ZrTiAs, (100)-oriented film, film thickness ~8 Å | HSE06 | WF 3.73 eV
Mg₇CuPb₄ [Imm2, no. 44], near configuration | PBEsol | closest separation of the Cu atom pair 4.283 Å
TlGeI3 [Pnma], neutral Tl vacancy, 40-atom cell | GAM | calculated largest Eg near the Fermi energy 1.970 eV | calculated HOMO-LUMO gap 0.000 eV
CuMn₂Sn₂ [P2/c, no. 13], antimony substitutional on tin (6-fold site), 1 of 12 replaced | PBEsol | substitutional energy -0.08 eV
Ta₄Nb₃ [R-3m, no. 166] | r2SCAN | unit-cell parameter a 4.675 Å | lattice parameter c 20.00 Å
NaNiO₆I [P312, no. 149] | HISS | calculated bandgap 3.97 eV
ordered CoNiGe₀.₅Si₁.₅(110) [Fmm2, no. 42], 11.0-Å-thick slab | PBEsol | specific surface energy 1.39 J m-2
HfSn2S6 [P-31m], sheet, 2 layers | PET-OMAD-S+D3(BJ) (machine-learned potential) | cleavage energy 0.53 J m-2
ordered CdS₀.₄Se₀.₆ [I-4m2, no. 119] | HSE06 | calculated bandgap 1.64 eV
CaS₂ [Immm, no. 71] | LDA | mean atomic volume 21.8 Å³/atom
Ti₆CN₂(001) [P4₂/mnm, no. 136], 13.7-Å-thick slab | PBEsol | WF 3.12 eV
ordered Cd₀.₂₅Zn₀.₇₅Se₀.₇₅Te₀.₂₅(11-20) [P3m1, no. 156], 8.2-Å-thick slab | HISS | ionization potential (IP) 6.26 eV